First-principles data

Task: estimate the r2SCAN meta-GGA result for Ti₃Fe₂Sn₃ (P6̄2m).
Answer: magnitude of the Fe spin magnetic moment with spin-orbit coupling 2.15 μB

Q: What does r2SCAN meta-GGA give for Hf₂CrB₆ (P6/mmm)?
A: The magnitude of the Cr spin magnetic moment with spin-orbit coupling is 2.32 μB and the total spin magnetic moment with spin-orbit coupling is 2.25 μB per formula unit.

Q: What does r2SCAN meta-GGA give for NiZnSi (P4/nmm)?
A: The magnitude of the Zn quadrupole coupling constant is 13.6 MHz, the highest-frequency Zn NQR line is 4.09 MHz, the electric field gradient Vzz at Si is -2.26 ×10²¹ V/m² and the quadrupole asymmetry parameter for silicon is 0.00.

Task: estimate the r2SCAN meta-GGA result for silver hexafluorotantalate (C2/m).
Answer: me* 5.10 m₀

Q: What does r2SCAN shifted to the HSE06 gap give for La₃ReO₈ (Cmcm)?
A: The static refractive index n(0) is 2.29, the high-frequency dielectric constant ε∞ is 5.25, the index of refraction n for 589 nm light is 2.41, the long-wavelength birefringence is 0.031, the birefringence at 589 nm is 0.047 and the Abbe number is 13.

Q: What does r2SCAN shifted to the HSE06 gap give for LaVO4 (P4/nbm)?
A: The direct absorption edge (α = 1 μm⁻¹) is 4.37 eV, the calculated E_onset − Eg is 0.32 eV, the direct absorption edge (α = 10 μm⁻¹) is 4.78 eV, the α at 589 nm (direct transitions only) is 0.00 per μm and the ideal solar cell efficiency for a 0.5 μm thick absorber with direct absorption only is 0.0 %.

Task: estimate the r2SCAN meta-GGA result for Ti5Zn2C3 (R-3m).
Answer: reflectance at a wavelength of 450 nm 49 %, reflectance at a wavelength of 550 nm 38 %, reflectance at a wavelength of 633 nm 40 % and reflectance at a wavelength of 650 nm 40 %

Q: What does r2SCAN+rVV10 give for Cd(OH)2 (P-3m1)?
A: The average QTAIM atomic volume of Cd is 14.7 Å³, the average QTAIM atomic volume of O is 14.6 Å³ and the average QTAIM atomic volume of H is 2.3 Å³.

Q: What does r2SCAN meta-GGA give for ZrPdPtZn (F-43m)?
A: The L* value is 67, the CIE 1976 a* coordinate is 8, the b* coordinate in CIELAB colour space is -2 and the CIELAB chroma is 8.

Task: estimate the r2SCAN+rVV10 result for Fr₃Al₂As₃ (P2₁/m).
Answer: electric field gradient Vzz at Al -1.88 ×10²¹ V/m², quadrupole asymmetry parameter for aluminum 0.72, magnitude of the Al quadrupole coupling constant 6.67 MHz and highest-frequency Al NQR line 1.85 MHz

Task: estimate the r2SCAN+rVV10 result for C₁₀H₁₀FN₂O₂V (C2/c).
Answer: hole mass 7° off [101̄] 17 m₀

Task: estimate the r2SCAN meta-GGA result for Cu₂AgZn₂ (C2/m).
Answer: reflectance at a wavelength of 450 nm 51 %, reflectance at a wavelength of 550 nm 76 %, reflectance at a wavelength of 633 nm 91 % and reflectance at a wavelength of 650 nm 92 %